[r2SCAN] monoclinic HfO2 (space group P2_1/c), complex of a Sn atom occupying a Hf lattice site and interstitial H (Sn_Hf–H_i), net charge +1 e: QTAIM charge of a single O atom 4.7 Å away from the defect centre = -1.35 e, QTAIM charge of a single O atom 5.1 Å away from the defect centre = -1.34 e
[PBEsol ΔSCF on r2SCAN+rVV10 geometries] p(2×1)-O/Mo(110) (0.5 ML, threefold hollow), C atom (bonded to 3 H and Hf) of intact adsorbed HfCp2Me2, coverage 0.89 × 10¹⁴ cm⁻² (remark: its lab check passed, but had no case like this; at best metastable, as a reacted form is lower; the hole is probably overscreened in this small cell): C 1s core-level binding energy (CLBE, Fermi-level reference, aligned to one measured peak) = 283.64 eV
[HSE06 on r2SCAN geometries] GaAs (F-43m) with Se replacing 3.12% of the As atoms (6.9×10²⁰ cm⁻³), neutral dopants in a periodic supercell, undoped r2SCAN lattice parameters, without SOC (remark: this method missed its lab check): calculated carrier-induced bandgap shift at matched electron density (undoped host, uniform neutralising background) = -0.016 eV
[rev-vdW-DF2] SiH2OC(CH3)(CHC(CH3)(O)) adsorbed on Si-terminated MnP-type RhSi(011) (axes b < a < c): length of the O–Si bond in the adsorbed state = 1.66 Å, longest Si-H bond length in the adsorbate = 1.68 Å
[DD-r2SCAN] rock salt MgO, Ti atom occupying a Mg lattice site (Ti_Mg), ground-state structure at each charge state q (remark: not checked against measurements): transition level ε(+/0) measured from the VBM = 5.94 eV, d(ET − EV)/dp, +1/0 level = 11 meV/GPa, ∂(E_CBM − ε(+1/0))/∂P = 53 meV/GPa
[optB88-vdW//rev-vdW-DF2] HCOOH* + F* → HCOO* + HF* step on the (110) surface of W (remark: not checked against measurements): reaction energy relative to isolated adsorbed species, without coadsorbate interactions = 0.58 eV
[rev-vdW-DF2//r2SCAN+rVV10] clean anatase TiO2(101) with adsorbed MoF6, coverage 0.86 per nm², reacted: split into MoF5 (on O and Ti) and F (on Ti), 1 Mo-F bond opened (remark: not checked against measurements; other products may be lower): adsorption energy of the reacted state relative to the gas-phase molecule (negative if exothermic) = -1.71 eV
[B2GP-PLYP-D3(BJ)//ωB97X-D3(BJ)] gas-phase dissociative electron attachment e⁻ + IrMeCl3 → IrCl3 + CH3⁻ (remark: not checked against measurements): thermochemical threshold at 0 K = 2.39 eV
[rev-vdW-DF2] SiOC(CH3)(CHC(CH3)(O))_ad → acac_ad + Si_ad on cobalt (0001), acac: acetylacetonate (remark: not checked against measurements): reaction energy relative to isolated adsorbed species, without coadsorbate interactions = 0.03 eV
[HSE06] h-BN, Cu on B's site (remark: less sure for a partly filled d or f shell; the host's gap may be too narrow; this method missed its lab check): transition level ε(+/0) measured from the VBM = 0.14 eV, transition level ε(+/0) measured down from the CBM = 5.37 eV, transition level ε(0/−) measured from the VBM = 2.81 eV, transition level ε(0/−) measured down from the CBM = 2.71 eV, transition level ε(−/2−) measured from the VBM = 4.49 eV, transition level ε(−/2−) measured down from the CBM = 1.02 eV
[vdW-DF2] AlCl3 adsorbate on the clean (0001) surface of ruthenium, molecular adsorption, coverage 0.99 nm⁻² (remark: the same calculation in r2SCAN+rVV10 missed its lab check; counts from the monomer, though the vapour can be largely dimers; at best metastable, as a reacted form is lower in r2SCAN+rVV10): energy of adsorption, negative when adsorption is favorable = -1.53 eV
[B2GP-PLYP-D3(BJ)//ωB97X-D3(BJ)] gas-phase dissociative ionization e⁻ + GeH2(PMe3) → GeH(PMe3)⁺ + H + 2 e⁻ (remark: not checked against measurements): thermochemical threshold at 0 K = 8.95 eV
[scalar-relativistic r2SCAN] isolated neutral In–Hf diatomic system, head-on approach along the lowest potential curve found, at the stated c.m. energy (remark: not checked against measurements): distance of closest approach at 300 eV = 0.970 Å, distance of closest approach at 1000 eV = 0.731 Å, distance of closest approach at 3000 eV = 0.538 Å
[RPBE//rev-vdW-DF2] the reaction Al(CH2CHCH2)(C2H5)2* → Al(C2H5)2* + CH2CHCH2* on Al/Rh-terminated RhAl(110): activation barrier relative to the adsorbed reactant = 0.27 eV, transition-state energy relative to the gas-phase reactant = -0.30 eV
[optB88-vdW//r2SCAN+rVV10] Cl-terminated Si0.5Ge0.5(100)-(2×1) (one Cl per dimer atom), PCl3 adsorbed, lateral cell area: 1.22 nm² (remark: not checked against measurements; one random arrangement of the alloy): molecular ΔE_ads (negative for binding) = -0.40 eV
[HSE06 on r2SCAN geometries] InGaZnO4 (amorphous, quench rate = 270 K/ps), O atom (bonded to 1 In, 1 Ga and 1 Zn; 2.57 Å from the defect) at interstitial H (charge -1; as a hydroxyl; nearest metals Ga at 2.4 Å, In at 2.6 Å, In at 2.6 Å, Zn at 3.0 Å and Ga at 3.2 Å) (remark: such values missed their lab check; a learned potential made the glass; it may ionize in a larger cell; metals trap two of the electrons, and in HSE06 such forms are almost never as stable as charge +1; includes a lasting rearrangement of the glass): NQCC C_Q for ¹⁷O = 5.12 MHz
[r2SCAN+rVV10] monoclinic (P21/c) ZrO2 with Nd on 18.8% of the cation sites and compensating vacancies on 4.69% of the O sites, stress-free, one quasi-random Zr26Nd6O61 cell (remark: not checked against measurements): Hill average of the bulk modulus, KH = 152 GPa, Hill average of the shear modulus, μH = 73 GPa
[PBEsol] Co substituting for Si at the (110) twin boundary in MnP-type NiSi, one solute atom per 0.68 nm² (remark: not checked against measurements; the fracture surfaces are metastable): Rice-Wang ΔW_sep per solute, most favorable free-surface site on either side of the fracture (< 0 embrittling) = 0.01 eV
[PBEsol ΔSCF on r2SCAN+rVV10 geometries] bare Ir(111) slab, Br atom (in Br2Si; bonded to Si, and to Ir of the surface) of reacted SiBr4 (split into Br2Si (on Ir) and 2 × Br (on Ir)), coverage 0.98 × 10¹⁴ cm⁻² (remark: not checked against measurements; other products may be lower): Br 3d5/2 CLS vs. Si-bonded Br in gas-phase SiBr4 (WF of the adsorbate-free surface added) = -1.85 eV
[ωB97M-V//r2SCAN+rVV10] low-cristobalite SiO2(101) with 4.9 single silanol groups per square nanometre, reaction O-SiMe2(NMe2)* + HCOOH → O-SiMe2(O2CH)* + HNMe2 (co-reactant's ligand exchange; following O-H* + SiMe2(NMe2)2 → O-SiMe2(NMe2)* + HNMe2; the grafted Si is bonded to one O of the surface), 1.63 nm² slab cell (remark: not checked against measurements): adsorption energy before reaction (negative if bound) = -0.28 eV, energy of the separated products relative to the separated reactants = -0.49 eV, energy of the adsorbed products relative to the separated reactants, before desorption = -0.80 eV, E_des of the gaseous product = 0.31 eV
[ωB97M-V without VV10//ωB97X-D3(BJ)] gaseous HfClBr3, name: tribromochlorohafnium: net dipole moment = 0.11 D
[r2SCAN+rVV10//rev-vdW-DF2] SiC adsorbed on Si-terminated PtSi(011) (axes b < a < c) (remark: the same calculation in rev-vdW-DF2 missed its lab check): formation energy taking CH4(g), SiH4(g) and H2(g) as reference states = 2.93 eV
[transition-state theory on r2SCAN+rVV10] bare (100) face of TiN, HfCl4 adsorbed on a full inhibitor layer of butanal (bound by butanal → C4H7O* + ½ H2; 5.6 per nm²), less one molecule per cell,, lateral cell area: 1.78 nm² (remark: not checked against measurements; it binds more strongly between the inhibitors; with estimated vibrations): log10 of the rate coefficient for molecular desorption in s⁻¹ at 150 °C = 12.5
[scalar-relativistic LDA] isolated neutral Kr–Rb diatomic system, head-on approach along the lowest potential curve found, at the stated c.m. energy (remark: not checked against measurements): distance of closest approach at 1 eV = 2.542 Å, distance of closest approach at 3 eV = 2.247 Å, distance of closest approach at 10 eV = 1.893 Å, distance of closest approach at 30 eV = 1.550 Å, distance of closest approach at 100 eV = 1.175 Å, distance of closest approach at 300 eV = 0.881 Å
[HSE06 ΔSCF] HfO2-on-SiO2 dielectric stack on the (001) surface of silicon, added Cl atom (bonded to 1 Si at 2.08 Å; 0.4 Å into the amorphous SiO2 from the Si/SiO2 interface at the channel's upper face) at a Si dangling bond (backed by two Si and one O) with added Cl (charge 0; 0.2 Å into the Si from the Si/SiO2 interface at the channel's upper face) in a stack (remark: atoms' shifts narrowly missed their lab check; one small model of the interface): Cl 2p3/2 core-level binding energy referenced to the Si VBM, calibrated against one measured line = 198.45 eV
[RPBE//rev-vdW-DF2] the reaction MoCl4(g) + 4 SiH3CH3(g) → MoSi2(s) + 2 SiCl2(g) + 6 H2(g) + 4 CH3(g) (remark: this method missed its lab check, putting depositions too far uphill): electronic energy change of the reaction, ΔE = 7.32 eV, reaction Gibbs energy at 200 °C with all gaseous species at partial pressures of 1 bar = 2.47 eV, reaction Gibbs energy at 300 °C with all gaseous species at partial pressures of 1 bar = 1.61 eV, reaction Gibbs energy at 400 °C with all gaseous species at partial pressures of 1 bar = 0.74 eV
[rev-vdW-DF2//r2SCAN+rVV10] surface-fluorinated α-Al2O3(0001), 15.3 F nm⁻², reaction Al(OCH3)2* + F* + CH3OH(g) → Al(OCH3)3* + HF(g) at a top Al atom (originally bonded to 3 O and 3 F), lateral cell area of 1.37 nm² (remark: not checked against measurements; a state may be metastable): ligand-uptake reaction energy = 0.47 eV
[r2SCAN] Σ35 (513)[11-2] symmetric tilt grain boundary in diamond-cubic Si (remark: not checked against measurements): separation energy = 2.96 J/m2
[transition-state theory with Eckart tunneling on ωB97M-V//ωB97X-D3(BJ)] gas-phase abstraction Ru(CH2CHCHCH2)(PhEt) + Cl → Ru(cyclo[C(CHCH3)CHCHCHCHCH])(CH2CHCHCH2) + HCl, PhEt: ethylbenzene (remark: not checked against measurements; in ωB97M-V at 300 °C it's limited by collisions, so only an upper bound; overstated, as the saddle lies below the reactants; the pair may be trapped as a complex): log10 rate constant (cm3 molecule-1 s-1, 100 °C, high-P limit) = -9.4, log10 rate constant (cm3 molecule-1 s-1, 200 °C, high-P limit) = -9.4, log10 rate constant (cm3 molecule-1 s-1, 300 °C, high-P limit) = -9.3, log10 rate constant (cm3 molecule-1 s-1, 400 °C, high-P limit) = -9.3
[r2SCAN+rVV10] SrTiO3 crystallized in a perovskite lattice, (110) film clamped to the lattice of SrVO3, space group Imm2 (remark: not checked against measurements): average length of the bonds to strontium = 2.702 Å, shortest Sr bond length = 2.564 Å, effective number of neighbours coordinating strontium = 11.3, maximum Sr displacement from the ideal position = 0.02 Å, average length of the bonds to titanium = 1.938 Å, shortest Ti bond length = 1.920 Å
[HSE06 on r2SCAN+rVV10 geometries] Ti-doped polar orthorhombic Hf0.5Zr0.5O2 (Pca2₁) with Ti on 3.12% of cation sites, no applied stress, Zr16Hf15TiO64 quasirandom supercell (one configuration), homogeneous reversal via polar-spacer layer interchange (remark: another path to the same state is lower): calculated VBM–CBM gap (at the transition state) = 5.17 eV
[LDA] perovskite SrTiO3:Hf (1 Hf_Ti per 4 f.u.), (111) film at +2% biaxial strain, space group P1, pseudocubic axes a ≤ b ≤ c, single domain at 0 K and fixed strain (remark: the same calculation in r2SCAN+rVV10 missed its lab check; for one orientation of the dopants; seems to include a switch that may be irreversible; the cell is polar, so this may be a frozen ferroelectric's response; r2SCAN+rVV10 missed a lab check of how strain shifts anatase's soft mode; omits the quantum motion that keeps real SrTiO3 non-polar): change in out-of-plane polarization from 0 to 1 MV/cm, for the softer sign of the field = 16.31 μC/cm², dielectric energy storage density under 1 MV/cm perpendicular to the film for the softer field sign = 6.34 J/cm³